Computed values

crystal	space group	case	functional	remark	result
cubic AgPtW6	Pm-3	-	PET-OMat-S (machine-learned potential)	-	bulk modulus B0 258 GPa
monoclinic ZrSi3O8	P2/m	-	DFT (LDA)	doubtful	static relative permittivity 17
orthorhombic Al3PAs2	Imm2	-	DFT (PBE)	-	bulk modulus B0 72 GPa
ZrNbSiGe	Pmm2	at 6 GPa	DFT (LDA)	-	largest Ge–ligand distance in the first coordination shell 3.221 Å; relative volume change -3.879 %
GeGaSbTe4	-	freestanding sheet	DFT (PBEsol)	-	E_f -0.1 eV atom⁻¹
trigonal ordered Sc0.25In0.75N	P3m1	under biaxial strain of +0.8% in the (0001) plane	DFT (PBEsol)	-	calculated Eg^dir 0.571 eV
CuAu-ordered Al0.5In0.5As	-	-	DFT (PBE)	-	V/N 27 A^3/atom
ordered W0.5Mo0.5Te2	-	freestanding sheet	HSE06@PBE	-	calculated Eg^dir 1.507 eV
Si2CSn	Pmm2	at 9 GPa	DFT (PBE)	-	largest C–ligand distance in the first coordination shell 1.877 Å; relative volume change -7.596 %
K2CuAs	Cmcm	-1.5% biaxial strain in the (001) plane	DFT (PBE)	-	directional harmonic mean hole mass ⟨1/mh*⟩⁻¹ 1.638 mₑ; energy relative to the unstrained structure 1.785 meV per atom; avg. in-plane stress (+ = tension) -0.625 GPa
rhombohedral BiFeO3	R3c	+3% biaxial strain in the (0001) plane	CHGNet 0.3.0 (machine-learned potential)	-	energy relative to the unstrained structure 12.60 meV per atom; avg. in-plane stress (+ = tension) 5.293 GPa
β-Ge3N4	P63/m	-0.5% biaxial strain in the (0001) plane	DFT (PBE)	-	average electron effective mass 0.23 mₑ